DFT results

- HfTa₂Mo (P4/mmm): HSE06 computed band gap 0.00 eV
- AlAgZn (P6̄m2), lattice parameters set to MgAgZn values: vdW-DF3-opt2 computed band gap 0.00 eV